{"compound": "rutile (TiO₂)", "system": "Au(Ti)", "method": "r2SCAN with HSE06 band edges", "remark": "spin-orbit coupling matters here, and is left out; less sure for a partly filled d or f shell; the host's gap is unsure", "(+/-) CTL above the VBM [eV]": 1.66, "(+/-) CTL below the CBM [eV]": 1.72}
{"compound": "monoclinic HfO₂", "space_group": "P2₁/c, no. 14", "system": "(Hᵢ + Al(Hf)) complex, net spin 1 μB at charge -1 and 0 μB at charge -2, in a metastable form at charge -2", "method": "HISS", "remark": "one charge is never the lowest (negative U); depends on the cell's size; this method missed its lab check", "(-/2-) CTL above the VBM [eV]": 6.57, "(-/2-) CTL below the CBM [eV]": 0.01}
{"compound": "Al7 Ga1 N8", "space_group": "Cm, no. 8", "system": "Mo(Al), an ordered alloy, on the 4b site with 4 N neighbours at a mean 1.89 Å", "method": "G0W0 from r2SCAN + r2SCAN relaxation energies", "remark": "less sure for a partly filled d or f shell; an unsure finite-size correction; the host's gap may be too narrow; not converged with the cell's size; not checked against measurements", "(3+/2+) CTL above the VBM [eV]": 1.30}
{"compound": "alpha-TeO2", "space_group": "P41212", "system": "W on Te's site", "method": "HSE06 hybrid DFT", "remark": "spin-orbit coupling matters here, and is left out; less sure for a partly filled d or f shell; the host's gap may be too narrow", "(2+/0) CTL above the VBM [eV]": 1.99, "(2+/0) CTL below the CBM [eV]": 2.22}
{"compound": "Ga1 P1", "system": "Ge(P)", "method": "HSE06 hybrid DFT", "remark": "not checked against measurements", "(0/-) CTL above the VBM [eV]": 0.40, "(0/-) CTL below the CBM [eV]": 1.86, "experiment": "Ga1 P1 (F-43m): defect level above the valence band 0.265 eV (for Ge, acceptor), defect level above the valence band 257 meV (for Ge, acceptor)"}
{"compound": "Cl on N's site in free-standing monolayer h-BN", "method": "HSE06 hybrid DFT", "remark": "a charge is only barely stable; such values missed their lab check", "(2+/+) CTL above the VBM [eV]": -0.19, "(+2/+1) transition level referenced to vacuum [eV]": -6.76, "(+/0) CTL above the VBM [eV]": 0.09, "(+1/0) transition level referenced to vacuum [eV]": -6.47}
{"compound": "ferroelectric LiNbO₃", "system": "Cu(Li)", "method": "HSE06 hybrid DFT", "remark": "less sure for a partly filled d or f shell; the host's gap is unsure; this method missed its lab check", "(2+/+) CTL above the VBM [eV]": 1.55, "(2+/+) CTL below the CBM [eV]": 3.68, "(+/0) CTL above the VBM [eV]": 3.20, "(+/0) CTL below the CBM [eV]": 2.03}
{"compound": "OH substituting for Te in freestanding monolayer 2H-MoTe₂", "method": "r2SCAN+rVV10 + spin-orbit coupling", "remark": "such values missed their lab check", "(-/2-) CTL above the VBM [eV]": 1.67, "(-/2-) CTL below the CBM [eV]": -0.64, "(-1/-2) transition level referenced to vacuum [eV]": -3.27}
{"compound": "O_i defect in amorphous In-Ga-Zn oxide, cation ratio In:Ga:Zn = 5:1:6", "system": "at a site where it rests at charge 0 as a peroxide ion, with O bonded to Zn at 2.00 Å, In at 2.18 Å, and O bonded to Zn at 2.05 Å, In at 2.20 Å, In at 2.34 Å", "method": "r2SCAN meta-GGA", "remark": "a learned potential made the glass; not checked against measurements, and a related check on crystals missed; one site in one model; includes a lasting rearrangement of the glass", "(0/2-) CTL above the VBM [eV]": 0.39}
{"compound": "zinc-blende SiGe", "space_group": "F-43m", "system": "Nb on Si's site, an ordered alloy, net spin 0 μB at charge +1 and 1 μB at charge 0", "method": "HSE06 hybrid DFT", "(+/0) CTL above the VBM [eV]": 0.12, "(+/0) CTL below the CBM [eV]": 0.97}
{"compound": "N on Se's site beside a vacancy of Se in the same plane in free-standing monolayer 2H-MoSe2", "method": "rev-vdW-DF2", "remark": "such values missed their lab check", "(-/2-) CTL above the VBM [eV]": 2.21, "(-/2-) CTL below the CBM [eV]": -0.72, "(-1/-2) transition level referenced to vacuum [eV]": -3.32}
{"compound": "alpha-quartz SiO₂", "system": "v(Si), net spin 0 μB at charge 0 and 1 μB at charge -1, in a metastable form at charge -1", "method": "r2SCAN meta-GGA", "remark": "one charge is never the lowest (negative U); this method missed its lab check", "(0/-) CTL above the VBM [eV]": 3.42, "(0/-) CTL below the CBM [eV]": 3.19}
{"compound": "Al1 N1", "system": "Moᵢ", "method": "r2SCAN with HSE06 band edges", "remark": "a lower state may be missing; less sure for a partly filled d or f shell; an unsure finite-size correction; the host's gap may be too narrow; the guest may have taken a host atom's site", "(4+/3+) CTL above the VBM [eV]": 0.78, "(4+/3+) CTL below the CBM [eV]": 4.82}
{"compound": "beta-Ga2O3", "space_group": "C2/m", "system": "C on O's site, on the O site with 3 Ga neighbours at a mean 1.87 Å, net spin 0 μB at charge 0 and 1 μB at charge -1", "method": "HISS", "remark": "this method missed its lab check", "(0/-) CTL above the VBM [eV]": 4.26, "(0/-) CTL below the CBM [eV]": 1.13}
{"compound": "an extra Mg atom in densified amorphous SiO2", "system": "mean over cells' lowest sites", "method": "DD-PBE0 on r2SCAN geometries", "remark": "not checked against measurements; the glass is a bond-switching model", "(2+/0) CTL above the VBM [eV]": 6.15}
{"compound": "wurtzite ZnO", "space_group": "P63mc", "system": "K on Zn's site", "method": "r2SCAN with HSE06 band edges + a polaron self-interaction correction", "remark": "may be too deep; the host's gap may be too narrow; this method missed its lab check", "(0/-) CTL above the VBM [eV]": 0.58, "(0/-) CTL below the CBM [eV]": 1.97}
{"compound": "C", "space_group": "Fd-3m", "system": "Si on C's site next to a vacancy of C, in its lowest form at each charge", "method": "r2SCAN meta-GGA", "(0/-) CTL above the VBM [eV]": 1.07, "linear pressure coefficient of ε(0/-1) − E_VBM [meV/GPa]": -1, "pressure coefficient of the (0/-1) transition level relative to the conduction band, as depth below the CBM [meV/GPa]": 6}
{"compound": "Ti adatom on the Se side of free-standing monolayer Janus 2H-WSSe", "method": "dielectric-dependent range-separated hybrid r2SCAN", "remark": "the same atoms are lower as another defect; a charge is only barely stable; such values missed their lab check", "(0/-) CTL above the VBM [eV]": 2.70, "(0/-) CTL below the CBM [eV]": 0.06, "(0/-1) transition level referenced to vacuum [eV]": -3.42}
{"compound": "diamond-cubic Ge", "space_group": "Fd-3m", "system": "Ba on Ge's site", "method": "DD-RSH-CAM", "remark": "an unsure finite-size correction; a charge may not be stable; not converged with the cell's size; spin-orbit coupling matters here, and is left out; this method missed its lab check", "(-/2-) CTL above the VBM [eV]": 0.45, "(-/2-) CTL below the CBM [eV]": 0.26}
{"compound": "3C-SiC", "system": "K(C)", "method": "HSE06 hybrid DFT", "remark": "a less sure level", "(4+/3+) CTL above the VBM [eV]": 0.59, "(4+/3+) CTL below the CBM [eV]": 1.64, "(3+/2+) CTL above the VBM [eV]": 1.33, "(3+/2+) CTL below the CBM [eV]": 0.90, "(2+/+) CTL above the VBM [eV]": 1.62, "(2+/+) CTL below the CBM [eV]": 0.60}
{"compound": "Si", "system": "v(Si), in its lowest form at each charge", "method": "HSE06 hybrid DFT", "remark": "the spin is unsure", "(0/-) CTL above the VBM [eV]": 0.80, "linear pressure coefficient of ε(0/-1) − E_VBM [meV/GPa]": 7, "pressure coefficient of the (0/-1) transition level relative to the conduction band, as depth below the CBM [meV/GPa]": -25}
{"compound": "β-Si₃N₄", "system": "N(Si), net spin 0 μB at charge +1 and 1 μB at charge 0", "method": "r2SCAN meta-GGA", "remark": "this method missed its lab check", "(+/0) CTL above the VBM [eV]": 0.43, "(+/0) CTL below the CBM [eV]": 4.56}
{"compound": "an adatom of H on free-standing monolayer 2H-WTe2", "method": "r2SCAN+rVV10", "remark": "the same atoms are lower as another defect; such values missed their lab check", "(+/0) CTL above the VBM [eV]": 0.71, "(+/0) CTL below the CBM [eV]": 0.47, "(+1/0) transition level referenced to vacuum [eV]": -4.17, "(0/-) CTL above the VBM [eV]": 1.15, "(0/-) CTL below the CBM [eV]": 0.02, "(0/-1) transition level referenced to vacuum [eV]": -3.72}
{"compound": "Ga1 N1", "system": "Gaᵢ, net spin 1 μB at charge +2 and 0 μB at charge +1", "method": "DD-r2SCAN", "(2+/+) CTL above the VBM [eV]": 2.29, "(2+/+) CTL below the CBM [eV]": 1.40}
{"compound": "H_S point defect in suspended monolayer 1T-ZrS₂", "method": "r2SCAN+rVV10", "remark": "a shallow level, mostly set by the cell's size; depends on the cell's size; such values missed their lab check", "(+/0) CTL above the VBM [eV]": 1.33, "(+/0) CTL below the CBM [eV]": 0.20, "(+1/0) transition level referenced to vacuum [eV]": -5.46}
{"compound": "Ga_Te in free-standing monolayer GaTe", "method": "r2SCAN+rVV10 + spin-orbit coupling", "remark": "such values missed their lab check", "(0/-) CTL above the VBM [eV]": 0.79, "(0/-) CTL below the CBM [eV]": 0.93, "(0/-1) transition level referenced to vacuum [eV]": -4.62}
{"compound": "zinc-blende GaAs", "space_group": "F-43m", "system": "Ge on Ga's site", "method": "DD-RSH-CAM + a hydrogenic model with r2SCAN's band mass", "remark": "spin-orbit coupling matters here, and is left out; this method missed its lab check", "(+/0) CTL above the VBM [eV]": 1.57, "(+/0) CTL below the CBM [eV]": 0.00, "experiment": "GaAs (F-43m): defect level below the conduction band 6 meV (for Ge, donor); GaAs (zincblende, F-43m): defect level below the conduction band 0.0061 eV (for Ge, donor, Ga site)"}
{"compound": "sinoite (Si₂N₂O)", "system": "Cr(Si), in its lowest form at each charge", "method": "HSE06 hybrid DFT", "remark": "not checked against measurements", "(0/-) CTL above the VBM [eV]": 3.29, "linear pressure coefficient of ε(0/-1) − E_VBM [meV/GPa]": 33, "pressure coefficient of the (0/-1) transition level relative to the conduction band, as depth below the CBM [meV/GPa]": 24}
{"compound": "Mo substituting for W adjacent to V_Se in free-standing monolayer 2H-WSe₂", "method": "HSE06 hybrid DFT", "remark": "such values missed their lab check", "(0/-) CTL above the VBM [eV]": 1.48, "(0/-) CTL below the CBM [eV]": 0.59, "(0/-1) transition level referenced to vacuum [eV]": -3.99}
{"compound": "N_O in free-standing monolayer SnO", "method": "HSE06 hybrid DFT", "remark": "such values missed their lab check", "(+/0) CTL above the VBM [eV]": 0.47, "(+/0) CTL below the CBM [eV]": 3.52, "(+1/0) transition level referenced to vacuum [eV]": -5.63, "(0/-) CTL above the VBM [eV]": 1.38, "(0/-) CTL below the CBM [eV]": 2.61, "(0/-1) transition level referenced to vacuum [eV]": -4.72}
{"compound": "Mg1 O1", "system": "S(O)", "method": "HSE06 hybrid DFT", "remark": "the host's gap may be too narrow", "(+/0) CTL above the VBM [eV]": 0.63, "(+/0) CTL below the CBM [eV]": 5.91}
{"compound": "ceria (CeO₂)", "space_group": "Fm-3m, no. 225", "system": "Hᵢ", "method": "DD-RSH-CAM", "remark": "r2SCAN misplaces the host's 4f levels; the carriers may be the host's own; a charge may not be stable; not checked against measurements", "(0/-) CTL above the VBM [eV]": 4.69, "(0/-) CTL below the CBM [eV]": 0.45}